{"compound": "Ce₃Pd₅Si", "space_group": "#74", "method": "DFT-r2SCAN", "density [g/cm³]": 8.90, "formation energy with respect to competing phases [meV/atom]": -7, "cohesive energy E_c [eV/atom]": 4.99, "total DOS at the Fermi energy [per eV per atom]": 0.80}
{"compound": "CaTb₂S₄", "space_group": "#122", "method": "DFT-r2SCAN", "density [g/cm³]": 5.46, "formation energy with respect to competing phases [meV/atom]": 25}
{"compound": "Sc₂RuIr", "space_group": "#225", "method": "DFT-r2SCAN", "density [g/cm³]": 9.71, "formation energy with respect to competing phases [meV/atom]": -11, "cohesive energy E_c [eV/atom]": 6.26, "total DOS at the Fermi energy [per eV per atom]": 0.46}
{"compound": "Al₄GeS₇", "space_group": "#31", "method": "DFT-r2SCAN", "density [g/cm³]": 2.34, "formation energy with respect to competing phases [meV/atom]": 56, "cohesive energy E_c [eV/atom]": 4.27}
{"compound": "As2SeS2", "space_group": "P21/c", "method": "r2SCAN+rVV10", "density [g/cm³]": 4.04, "formation energy with respect to competing phases [meV/atom]": 20, "cohesive energy E_c [eV/atom]": 3.15}
{"compound": "LaAu₃In₄", "space_group": "#123", "method": "DFT-PBEsol", "density [g/cm³]": 10.59, "formation energy with respect to competing phases [meV/atom]": 16, "total DOS at the Fermi energy [per eV per atom]": 0.42}
{"compound": "RuRh₂", "space_group": "#139", "method": "r2SCAN+rVV10", "density [g/cm³]": 12.56, "formation energy with respect to competing phases [meV/atom]": 5, "cohesive energy E_c [eV/atom]": 6.11, "total DOS at the Fermi energy [per eV per atom]": 0.91}
{"compound": "K₂SiAs₂", "space_group": "#72", "method": "r2SCAN+rVV10", "density [g/cm³]": 2.94, "formation energy with respect to competing phases [meV/atom]": -87, "cohesive energy E_c [eV/atom]": 3.14}
{"compound": "YAuIn₂", "space_group": "#139", "method": "DFT-r2SCAN", "density [g/cm³]": 9.30, "formation energy with respect to competing phases [meV/atom]": 33, "total DOS at the Fermi energy [per eV per atom]": 0.33}
{"compound": "Ac2O3", "space_group": "P-3m1", "method": "DFT-r2SCAN", "density [g/cm³]": 9.09, "formation energy with respect to competing phases [meV/atom]": -464, "cohesive energy E_c [eV/atom]": 6.71, "observed": "density = 9.19 g/cm³ (hexagonal, 293 K)"}
{"compound": "LiBa₂Cu", "space_group": "#194", "method": "vdW-DF3-opt2", "density [g/cm³]": 3.89, "formation energy with respect to competing phases [meV/atom]": 35, "total DOS at the Fermi energy [per eV per atom]": 0.50}
{"compound": "La₄Rh₃Si", "space_group": "#25", "method": "DFT-r2SCAN", "density [g/cm³]": 7.59, "formation energy with respect to competing phases [meV/atom]": 58, "cohesive energy E_c [eV/atom]": 5.36, "total DOS at the Fermi energy [per eV per atom]": 0.59}
{"compound": "Dy2Hg3", "space_group": "R-3m", "method": "DFT-r2SCAN", "density [g/cm³]": 12.49, "formation energy with respect to competing phases [meV/atom]": 80, "total DOS at the Fermi energy [per eV per atom]": 0.38}
{"compound": "hexagonal WC", "method": "DFT-r2SCAN", "density [g/cm³]": 15.62, "formation energy with respect to competing phases [meV/atom]": -172, "cohesive energy E_c [eV/atom]": 7.97, "total DOS at the Fermi energy [per eV per atom]": 0.14, "observed": "density = 15.77 g/cm³ (X-ray), cohesive energy = 8.31 eV per atom (hexagonal, atomization energy from thermochemical data at 298 K)"}
{"compound": "Y₂NiGaGe₅", "space_group": "#38", "method": "DFT-r2SCAN", "density [g/cm³]": 6.43, "formation energy with respect to competing phases [meV/atom]": 35, "cohesive energy E_c [eV/atom]": 4.45, "total DOS at the Fermi energy [per eV per atom]": 0.36}
{"compound": "In₂AlAs₃", "space_group": "#119", "method": "DFT-r2SCAN", "density [g/cm³]": 5.04, "formation energy with respect to competing phases [meV/atom]": 15, "cohesive energy E_c [eV/atom]": 3.29}
{"compound": "Lu₄Hf₃O₁₂", "space_group": "#2", "method": "DFT-r2SCAN", "density [g/cm³]": 9.94, "formation energy with respect to competing phases [meV/atom]": -15, "cohesive energy E_c [eV/atom]": 7.56}
{"compound": "Bi3Te2S", "space_group": "P-3m1", "method": "r2SCAN+rVV10", "density [g/cm³]": 7.82, "formation energy with respect to competing phases [meV/atom]": 53, "cohesive energy E_c [eV/atom]": 2.85, "total DOS at the Fermi energy [per eV per atom]": 0.03, "observed": "density = 8.13 g/cm³ (sulphotsumoite, calculated from cell, X-ray)"}
{"compound": "LaMg₁₁Rh", "space_group": "#12", "method": "DFT-r2SCAN", "density [g/cm³]": 2.88, "formation energy with respect to competing phases [meV/atom]": 25, "cohesive energy E_c [eV/atom]": 2.32, "total DOS at the Fermi energy [per eV per atom]": 0.53}
{"compound": "Ti₂WGe₂", "space_group": "#127", "method": "DFT-r2SCAN", "density [g/cm³]": 9.12, "formation energy with respect to competing phases [meV/atom]": 30, "cohesive energy E_c [eV/atom]": 5.53, "total DOS at the Fermi energy [per eV per atom]": 0.31}
{"compound": "ScNb₂O₆", "space_group": "#14", "method": "DFT-r2SCAN", "density [g/cm³]": 5.08, "formation energy with respect to competing phases [meV/atom]": 45, "cohesive energy E_c [eV/atom]": 6.88, "total DOS at the Fermi energy [per eV per atom]": 0.33}
{"compound": "ordered In₁.₅Ga₀.₅O₃", "space_group": "#206", "method": "DFT-r2SCAN", "density [g/cm³]": 6.91, "formation energy with respect to competing phases [meV/atom]": 39, "cohesive energy E_c [eV/atom]": 4.58}
{"compound": "In₄Bi₃As", "space_group": "#215", "method": "r2SCAN+rVV10", "density [g/cm³]": 6.85, "cohesive energy E_c [eV/atom]": 2.75, "total DOS at the Fermi energy [per eV per atom]": 0.02}
{"compound": "ordered Mg₀.₅Cd₀.₅Te₀.₇₅Se₀.₂₅", "space_group": "#115", "method": "r2SCAN+rVV10", "density [g/cm³]": 4.77, "formation energy with respect to competing phases [meV/atom]": 22, "cohesive energy E_c [eV/atom]": 2.92}
{"compound": "ordered In₀.₁₂₅Ga₀.₈₇₅N", "space_group": "#8", "method": "r2SCAN+rVV10", "density [g/cm³]": 6.30, "formation energy with respect to competing phases [meV/atom]": 29, "cohesive energy E_c [eV/atom]": 4.50}
{"compound": "Cu2Ga2Te3Se", "space_group": "C2", "method": "r2SCAN+rVV10", "density [g/cm³]": 5.93, "formation energy with respect to competing phases [meV/atom]": 12, "cohesive energy E_c [eV/atom]": 3.44}
{"compound": "Fe2Co4GaSi", "space_group": "R-3m", "method": "DFT-r2SCAN", "density [g/cm³]": 8.28, "formation energy with respect to competing phases [meV/atom]": -8, "cohesive energy E_c [eV/atom]": 4.82, "total DOS at the Fermi energy [per eV per atom]": 0.16}
{"compound": "K₂ZrTeO₆", "space_group": "#225", "method": "r2SCAN+rVV10", "density [g/cm³]": 5.06, "formation energy with respect to competing phases [meV/atom]": -70, "cohesive energy E_c [eV/atom]": 5.09}
{"compound": "Ca₆ZrO₈", "space_group": "#225", "method": "DFT-r2SCAN", "density [g/cm³]": 3.51, "formation energy with respect to competing phases [meV/atom]": 16, "cohesive energy E_c [eV/atom]": 6.06}
{"compound": "CoB", "space_group": "Pnma", "method": "DFT-r2SCAN", "density [g/cm³]": 7.67, "formation energy with respect to competing phases [meV/atom]": -128, "cohesive energy E_c [eV/atom]": 5.75, "total DOS at the Fermi energy [per eV per atom]": 0.11, "observed": "density = 7.25 g/cm³ (single crystal, 291 K, specific gravity)"}
{"compound": "AgSn₂Te₃", "space_group": "#71", "method": "r2SCAN+rVV10", "density [g/cm³]": 7.04, "formation energy with respect to competing phases [meV/atom]": 14, "cohesive energy E_c [eV/atom]": 3.16, "total DOS at the Fermi energy [per eV per atom]": 0.34}
{"compound": "Ta₁₀Al₆B", "space_group": "#162", "method": "DFT-r2SCAN", "density [g/cm³]": 11.89, "formation energy with respect to competing phases [meV/atom]": 31, "cohesive energy E_c [eV/atom]": 6.66, "total DOS at the Fermi energy [per eV per atom]": 0.59}